{"formula": "polar orthorhombic (Pca21) HfO2 with Gd on 12.5% of the cation sites and compensating vacancies on 3.12% of the O sites", "case": "(001) film at 0% biaxial strain, one quasi-random Hf28Gd4O62 cell, single domain, axis 1 the long one and 3 along the polarization as counted from fluorite", "xc": "DFT (LDA)", "remark": "not checked against measurements", "elastic constant C11 [GPa]": 360, "elastic constant C22 [GPa]": 388, "elastic constant C33 [GPa]": 389, "elastic constant C23 [GPa]": 140, "elastic constant C13 [GPa]": 132, "elastic constant C12 [GPa]": 159}
{"formula": "gaseous P(SH)", "case": "name: (sulfanyl)phosphorus", "xc": "PBE0-D3(BJ)//ωB97X-D3(BJ)", "remark": "not checked against measurements; a ground state's spin is unsure", "ionization energy without geometry relaxation [eV]": 8.48, "IE_ad [eV]": 8.36, "EA_v [eV]": 1.21, "electron affinity (adiabatic) [eV]": 1.29}
{"formula": "a-In-Ga-O (cation ratio In:Ga = 3:1)", "case": "Ga atom (bonded to 4 O; 2.39 Å from the defect) at interstitial H (charge -1; as H on metal; nearest metals In at 1.8 Å, In at 2.0 Å, Ga at 2.4 Å, In at 2.9 Å and In at 3.5 Å)", "xc": "DFT-r2SCAN", "remark": "not checked against measurements; a learned potential made the glass; usually not the lowest form at this charge; includes a lasting rearrangement of the glass; without the cell's charged background, about 0.2 eV higher per unit of positive charge; with the core hole its sign may differ", "Ga 1s binding energy shift in the initial-state approximation, relative to the Ga mean in the pristine film [eV]": 0.23, "ΔEB(Ga 1s, initial state) with respect to the same site in the defect-free cell [eV]": 0.13}
{"formula": "bare MgO(100)", "case": "etch step PF3(g) → F (on 2 Mg) + PF2 (on 2 Mg and 1 O) (PF3 breaking its P-F bond), 1.41 nm² cell", "xc": "r2SCAN+rVV10", "remark": "not checked against measurements; the path starts from an adduct; the saddle covers only a later part of the step; the saddle may be that of another motion", "activation energy Ea referenced to the path's starting point [eV]": 1.10, "ETS (relative to separated reactants) [eV]": -0.31}
{"formula": "the reaction CHCHO* → CHCO* + H* on Cu(111)", "xc": "RPBE//rev-vdW-DF2", "remark": "not checked against measurements", "energy of reaction with all species adsorbed separately [eV]": 0.07}
{"formula": "an extra Ir atom in amorphous SiO2", "case": "charge 0, mean over cells", "xc": "PBEsol on r2SCAN geometries", "remark": "not checked against measurements; a learned potential made the glass", "barrier to diffuse 10 Å from its lowest-energy site [eV]": 2.03}
{"formula": "bixbyite In₂O₃", "sg": "Ia3̄", "case": "S incorporated on the O sublattice, overall spin moment 1 μB when the defect charge is +1, 0 μB when it is 0", "xc": "HISS", "remark": "one charge is never the lowest (negative U)", "mass-weighted structural difference ΔQ = (Σ mi ΔR_i²)^½ between charge states +1 and 0 [amu^½ Å]": 3.62, "largest atom displacement on changing charge state, +1/0 [angstrom]": 0.37}
{"formula": "dissociation of adsorbed CH₃C(CH₂)CH₂ into adsorbed CH₃C(CH)CH₂ and H on the Al/Ni-terminated NiAl(110) surface", "xc": "harmonic transition-state theory on rev-vdW-DF2", "remark": "this method missed its lab check on barriers", "log10 of the forward rate constant in s⁻¹ at 200 °C": 5.4, "log10 of the forward rate constant in s⁻¹ at 300 °C": 6.6, "log10 of the forward rate constant in s⁻¹ at 400 °C": 7.4, "log10 of the site-normalized backward rate constant in s⁻¹ at unit coverages, 300 °C": 6.9}
{"formula": "a free-standing (101) film of 6 cation layers cut from rutile (P42/mnm) SnO2", "case": "with 1 × (O replaced by NH) on each face per 27 Å² cell", "xc": "PBEsol on r2SCAN+rVV10 geometries", "remark": "not checked against measurements", "surface energy (mean of both faces, relative to the crystal and free NH3 and H2O at 0 K) [J/m²]": 1.76, "energy relative to the bulk rutile (P42/mnm) phase and free NH3 and H2O at 0 K [meV per cation]": 498.9, "ΔE_rxn of the bare slab with NH₃, evolving H₂O, per O exchanged for NH (negative if exothermic) [eV]": 0.352}
{"formula": "Gd-substituted polar orthorhombic ZrO₂ with Gd on 12.5% of cation sites and 3.12% of the O sites vacant to compensate it", "case": "one Zr₂₈Gd₄O₆₂ quasi-random supercell as a single-domain (111) film, equibiaxial strain of +2%, Voigt axes set with 1 on the long axis and 3 on the polarization vector counted from the fluorite structure", "xc": "r2SCAN+rVV10", "remark": "the polar phase is strongly distorted; a more distorted form of the stress-free polar phase is lower", "clamped-ion elastic stiffness constant c33 [GPa]": 399}
{"formula": "ZrO₂:Ge (9.38 cat%) in the monoclinic P21/c phase", "case": "no applied stress, one SQS realization with cell contents Zr₂₉Ge₃O₆₄", "xc": "DFT-HSE06", "remark": "not checked against measurements", "computed band-gap energy (counting any defect levels) [eV]": 5.40}
{"formula": "InGaZnO₄ with an amorphous structure", "case": "O atom (bonded to 2 In and 2 Zn; 3.53 Å from the defect) at an O vacancy (charge 0; the missing O was bonded to 2 In, 1 Ga and 1 Zn; nearest metals In at 2.0 Å, In at 2.1 Å, Ga at 2.4 Å, Zn at 2.4 Å and In at 3.2 Å)", "xc": "HSE06 on r2SCAN geometries", "remark": "such values missed their lab check; a learned potential made the glass", "¹⁷O QCC (C_Q) [MHz]": -2.72}